Relaxed structures from a DFT study of an O vacancy near the interface of orthorhombic Hf0.5Zr0.5O2(100) on amorphous Al2O3

They can include metastable forms and reference structures, such as a clean host or a free molecule. Learned potentials proposed many of the starting structures, and made any amorphous part.

A reaction's end (Al54HHf25O180Zr25, charge +1), relaxed in HSE06:
285
Lattice="11.3069 0 0 0.0483 11.343 0 0 0 24.4208" pbc="T T T"
O 6.199 1.597 0.1
O 7.104 3.968 0.066
O 3.608 8.176 0.123
O 7.525 8.68 0.103
O 4.477 10.774 0.093
O 1.376 3.393 0.181
O 4.695 4.497 0.234
O 8.622 6.108 0.168
O 10.068 10.075 0.388
O 8.957 2.185 0.477
O 11.129 6.463 0.514
O 1.803 10.992 0.518
Zr 6.406 11.112 0.944
Zr 1.909 1.639 1.14
Zr 8.864 4.254 1.149
Zr 4.142 6.384 1.058
Zr 11.098 8.317 1.229
Hf 1.07 5.07 1.421
Hf 9.862 0.622 1.547
Hf 5.536 3.046 1.464
Hf 7.549 7.217 1.501
Hf 3.24 9.736 1.464
O 3.775 1.83 1.81
O 8.15 10.964 1.961
O 10.642 4.055 2.079
O 1.531 8.618 2.076
O 5.922 6.195 2.238
O 9.445 7.93 2.417
O 0.409 1.149 2.489
O 2.792 5.652 2.523
O 5.08 10.226 2.466
O 7.303 3.421 2.564
O 6.052 1.226 2.707
O 3.85 8.012 2.739
O 1.622 3.408 2.789
O 8.362 5.677 2.794
O 10.55 10.299 2.869
O 0.378 6.425 3.091
O 7.097 8.558 3.097
O 2.644 10.962 3.115
O 9.394 1.785 3.203
O 4.88 3.962 3.213
Zr 4.345 0.642 3.72
Zr 8.79 9.662 3.699
Zr 11.145 2.897 3.774
Zr 2.109 7.436 3.784
Zr 6.588 5.136 3.857
Hf 7.559 1.851 4.069
Hf 3.072 4.093 4.109
Hf 9.882 6.378 4.069
Hf 5.327 8.658 4.083
Hf 0.8 10.903 4.096
O 3.195 2.034 4.634
O 7.738 11.127 4.632
O 10.023 4.351 4.668
O 5.46 6.629 4.707
O 0.961 8.872 4.656
O 0.158 1.29 5.124
O 2.42 5.836 5.119
O 9.224 8.112 5.085
O 4.699 10.4 5.119
O 6.946 3.544 5.181
O 5.816 1.305 5.373
O 1.32 3.555 5.405
O 8.104 5.839 5.378
O 3.564 8.132 5.386
O 10.388 10.377 5.442
O 8.858 2.044 5.819
O 4.359 4.313 5.834
O 11.139 6.588 5.803
O 6.638 8.873 5.798
O 2.103 11.102 5.832
Zr 1.958 1.794 6.395
Zr 8.757 4.092 6.399
Zr 4.237 6.372 6.4
Zr 11.016 8.639 6.394
Zr 6.52 10.908 6.38
Hf 9.987 0.625 6.715
Hf 5.503 2.885 6.732
Hf 0.969 5.155 6.71
Hf 7.771 7.433 6.702
Hf 3.265 9.707 6.739
O 3.788 1.741 7.31
O 10.585 4.006 7.309
O 6.088 6.284 7.258
O 1.537 8.613 7.313
O 8.322 10.842 7.316
O 0.462 1.123 7.732
O 2.737 5.677 7.694
O 7.271 3.425 7.75
O 9.532 7.965 7.759
O 5.059 10.215 7.797
O 6.151 1.166 8.033
O 1.618 3.397 8.037
O 8.461 5.682 7.984
O 3.905 7.967 8.007
O 10.655 10.211 8.032
O 0.395 6.316 8.443
O 9.416 1.787 8.478
O 4.922 4.002 8.479
O 7.184 8.533 8.454
O 2.703 10.827 8.507
Zr 4.402 0.595 9.035
Zr 11.119 2.87 9.031
Zr 6.648 5.166 8.996
Zr 2.131 7.394 8.997
Zr 8.86 9.727 9.069
Hf 3.115 4.002 9.332
Hf 9.895 6.404 9.337
Hf 0.831 10.816 9.29
Hf 7.615 1.867 9.404
Hf 5.402 8.598 9.39
O 5.396 6.551 9.826
O 3.223 1.975 9.947
O 10.125 4.392 10.012
O 0.97 8.824 9.951
O 7.739 11.187 9.978
O 2.479 5.731 10.21
O 0.205 1.19 10.305
O 7.06 3.61 10.327
O 9.318 8.129 10.418
O 8.092 5.895 10.543
O 4.766 10.352 10.511
O 10.32 10.436 10.622
O 5.76 1.366 10.719
O 1.33 3.473 10.682
O 3.544 8.079 10.671
O 6.783 8.906 11.017
O 8.907 2.054 11.154
O 4.385 4.241 11.219
O 11.151 6.641 11.16
O 2.136 10.931 11.222
Zr 1.887 1.57 11.514
Zr 4.159 6.272 11.582
Zr 11.057 8.758 11.642
Zr 8.632 4.176 11.652
Zr 6.552 10.882 11.699
Hf 0.808 5.056 11.81
Hf 7.895 7.427 11.956
Hf 10.021 0.652 12.15
Hf 3.446 9.581 12.086
Hf 5.321 2.73 12.232
O 5.94 6.811 12.342
O 10.471 4.188 12.652
O 2.344 5.968 12.667
O 8.464 10.7 12.71
O 3.395 2.006 12.773
O 0.401 1.7 12.917
O 1.47 8.516 12.911
O 7.09 3.413 12.96
O 8.328 5.72 13.114
O 9.692 8.075 13.136
O 11.119 10.392 13.075
O 6.136 0.943 13.208
O 5.208 9.879 13.193
O 3.898 7.743 13.378
O 7.394 8.284 13.806
O 9.439 2.018 13.878
Al 10.97 3.036 13.943
O 1.338 3.973 13.931
Al 5.676 7.768 13.902
O 2.861 10.382 13.921
Al 2.319 7.181 13.951
Al 8.698 9.508 14.077
Al 1.165 9.973 14.139
Al 2.841 2.937 14.191
O 4.375 3.81 14.162
Al 7.911 2.725 14.345
Al 7.653 5.71 14.746
Al 6.412 0.32 14.828
O 5.907 6.074 14.799
Al 10.137 7.275 14.774
Al 4.248 9.956 14.992
Al 4.438 5.184 15.215
O 2.737 5.894 15.261
O 7.787 10.538 15.261
O 8.084 4.125 15.417
Al 0.906 5.069 15.424
O 1.613 8.287 15.414
O 10.061 9.036 15.396
O 7.02 1.794 15.484
O 2.248 2.081 15.5
H 0.867 7.607 15.458
O 5.282 8.523 15.479
O 10.782 3.926 15.594
O 0.78 10.918 15.639
O 8.812 6.624 15.754
O 5.07 11.328 15.801
Al 1.621 0.893 16.504
O 3.244 9.916 16.503
Al 10.994 9.955 16.61
Al 9.346 3.986 16.674
O 4.387 4.9 16.964
Al 6.102 8.149 17.008
Al 8.189 10.302 16.964
Al 2.278 8.671 17.127
Al 7.319 1.993 17.18
O 1.196 5.252 17.24
O 9.07 2.325 17.296
O 7.83 8.634 17.348
O 9.794 10.891 17.445
O 6.6 6.466 17.455
Al 4.339 11.013 17.483
Al 2.92 5.649 17.608
O 7.282 0.299 17.746
Al 8.522 6.884 17.693
O 2.767 0.622 17.832
O 0.439 1.351 17.756
O 6.422 3.238 17.843
O 3.143 7.364 17.833
O 0.717 9.172 17.832
Al 5.906 4.862 17.916
O 5.316 9.421 17.928
O 8.98 5.089 17.995
Al 10.078 1.182 18.242
O 10.315 7.165 18.262
Al 0.19 5.863 18.597
O 5.043 0.312 18.996
Al 1.625 1.078 19.17
Al 11.334 8.336 19.331
O 3.103 5.341 19.382
Al 6.875 0.12 19.461
O 1.212 7.004 19.476
Al 4.985 9.228 19.619
O 1.661 2.838 19.748
O 5.841 4.936 19.682
O 7.97 6.81 19.723
O 10.181 2.121 19.783
O 10.841 4.737 19.775
Al 3.054 7.246 19.837
O 3.194 9.206 19.816
O 4.981 7.495 19.912
O 8.768 0.188 19.993
Al 9.028 5.142 19.964
O 0.512 11.18 19.988
O 9.817 8.908 20.15
O 8.1 3.708 20.317
Al 3.033 3.859 20.292
Al 4.426 1.074 20.449
O 6.794 1.64 20.358
O 4.436 2.829 20.357
Al 0.07 3.204 20.419
Al 6.297 6.458 20.352
O 6.397 10.035 20.356
O 2.747 0.538 20.495
Al 6.258 3.385 20.505
Al 8.581 1.987 20.638
Al 10.227 10.599 20.669
Al 2.037 10.242 20.753
O 0.817 8.93 20.978
Al 8.893 7.702 21.157
O 9.311 5.997 21.568
O 3.019 7.178 21.819
O 4.982 0.296 21.967
O 2.487 4.29 21.964
O 7.726 8.72 22.037
O 0.197 2.76 22.126
O 6.416 6.257 22.088
Al 6.306 10.299 22.114
O 6.228 3.524 22.306
O 8.724 2.065 22.403
O 0.455 6.36 22.447
Al 0.254 8.117 22.42
O 2.775 10.096 22.415
O 10.275 10.568 22.418
O 5.284 8.894 22.562
Al 2.109 5.902 22.663
Al 3.584 8.559 22.822
Al 1.764 2.974 22.936
O 9.85 7.989 22.9
Al 3.626 0.14 23.114
Al 6.582 7.784 23.116
Al 10.048 6.001 23.299
O 2.713 1.598 23.395
Al 7.296 2.499 23.416
Al 10.169 2.47 23.422
Al 6.052 4.987 23.421
Al 8.83 9.583 23.415
O 7.41 10.87 23.398
O 10.027 4.225 23.783
O 0.8 8.943 23.838
Al 0.228 10.68 23.828
O 11.123 1.097 24.236
O 5.916 6.689 24.341
O 2.416 5.833 24.384
